Simulation summary

Q: What does MACE-MPA-0 (machine-learned potential) give for CuSiP2 (Ima2) (remark: without LO-TO splitting)?
A: The maximum zone-center phonon frequency (no LO-TO splitting) is 418 cm⁻¹.

Task: estimate the PET-OMat-S (machine-learned potential) result for Ca2PtNi3P4 (P-4m2).
Answer: polycrystalline shear modulus in the Voigt-Reuss-Hill approximation 45.53 GPa, E_VRH 121.6 GPa, elastic constant C11 176.8 GPa, elastic constant C12 83.79 GPa, elastic constant C13 96.49 GPa and elastic constant C33 204.4 GPa

Q: What does BEEF-vdW give for Ge2AsP (Amm2) (remark: doubtful: it includes the strain energy of another functional's geometry)?
A: The formation energy per atom is 0.11 eV atom⁻¹.

Q: What does rev-vdW-DF2 give for Mo3S5Se (R3) (remark: doubtful: this method may have relaxed the cell to another structure than the given one)?
A: The directional harmonic mean hole mass ⟨1/mh*⟩⁻¹ is 0.786 m_0.

Task: estimate the DD-r2SCANH result for Sr2Cu2MgO2Se2 (I4/mmm) (at a pressure of 16 GPa).
Answer: calculated minimum vertical band gap 3.392 eV

Q: What does DFT (PBEsol) give for Sc7BiO4Te8 (I4mm)?
A: The volume per atom is 22.8 A^3/atom.

Task: estimate the r2SCAN meta-GGA result for RbKMoCl4Br2 (C2).
Answer: a 9.949 Å, unit-cell parameter b 9.988 Å, c 7.304 Å, volumetric mass density 3.261 g cm⁻³, mean nearest-neighbour distance 2.670 Å and conventional-cell β 132.9 degrees

Q: What does WC give for AlYZn2 (Fm-3m)?
A: The formation energy per atom is -0.32 eV atom⁻¹.

Q: What does HSE06 hybrid DFT give for Rb4CuAgP2 (Cm)?
A: The total energy with respect to the C2/m configuration with 100% unlike-atom pairs is 1.291 meV/atom.

Q: What does DFT (PBEsol) give for TaMn2Ga (P4/mmm) ((001) in-plane biaxial strain of +1.2%)?
A: The a is 4.119 Å, the c is 3.100 Å, the volumetric mass density is 11.38 g cm⁻³, the mean nearest-neighbour distance is 2.578 Å, the shortest Ta–neighbor distance in the first coordination shell is 2.578 Å and the maximum distance from Ta to its first-shell neighbors is 3.100 Å.

Task: estimate the r2SCAN meta-GGA result for a 2D sheet of HfSn2Te6.
Answer: mean nearest-neighbour distance 2.915 Å, distance between the outermost atomic planes 3.508 Å, a 3.962 Å, unit-cell parameter b 21.97 Å and average distance from the Te site to its 3 nearest neighbors 2.941 Å

Task: estimate the TASK result for TlCaSbCl6 (P312) (remark: doubtful).
Answer: electron effective mass m* 1.84 m_0

Q: What does HSE06 hybrid DFT give for VAu2 (Cmcm) ((010) in-plane biaxial strain of +1.2%) (remark: doubtful)?
A: The strain-induced change in total energy is 3.427 meV/atom and the avg. in-plane stress (+ = tension) is 2.559 GPa.

Q: What does N12 give for V5Si (Cmmm) (at a pressure of 5 GPa)?
A: The volume per atom is 12.5 A^3/atom.

Q: What does r2SCAN+D3(BJ) give for C10H5ClO3 (P-1) (at a pressure of 6 GPa)?
A: The maximum distance from Cl to its first-shell neighbors is 1.723 Å and the volumetric change is -18.94 %.

Q: What does PBEsol+SOC give for Mg2MnCdSeTe3 (Pm) (remark: not the ground state)?
A: The net magnetic moment μ is 0.62 μ_B/atom.